{"formula": "tetragonal Li2HgPbO4", "sg": "No. 121", "xc": "SevenNet-0 (machine-learned potential)", "remark": "doubtful: it relaxed to a cell whose proportions differ from the given one's by over 8%", "K_0 [GPa]": 56}
{"formula": "W2Mo2GeSi7", "sg": "P4mm", "xc": "MACE-MPA-0 (machine-learned potential)", "K_0 [GPa]": 259}
{"formula": "HfTa2Al4", "sg": "I4/mmm", "xc": "PBEsol", "K_0 [GPa]": 145}
{"formula": "cubic BaSrRhNiO6", "sg": "No. 216", "xc": "PBEsol", "K_0 [GPa]": 142}
{"formula": "La2PdNiSb2", "sg": "P-6m2", "xc": "PBEsol", "K_0 [GPa]": 89}
{"formula": "rhombohedral BaLa2ZrO6", "sg": "No. 146", "xc": "SevenNet-l3i5 (machine-learned potential)", "K_0 [GPa]": 101}
{"formula": "cubic Hg3PbS4", "sg": "No. 215", "xc": "PBEsol", "K_0 [GPa]": 53}
{"formula": "Ba2HfSe4", "sg": "I4/mmm", "xc": "SevenNet-l3i5 (machine-learned potential)", "K_0 [GPa]": 48}
{"formula": "rhombohedral Cd5S2Se2Te", "sg": "No. 160", "xc": "Stillinger-Weber (force field)", "K_0 [GPa]": 53}
{"formula": "monoclinic Sr2AgCuO4", "sg": "No. 12", "xc": "MACE-MPA-0 (machine-learned potential)", "remark": "doubtful: the cell is unstable against strain in DFT", "K_0 [GPa]": 82}
{"formula": "tetragonal BaMg6Al2", "sg": "No. 123", "xc": "PBEsol", "K_0 [GPa]": 39}
{"formula": "orthorhombic Ti4CoCuAl4", "sg": "No. 38", "xc": "HSE06", "K_0 [GPa]": 130}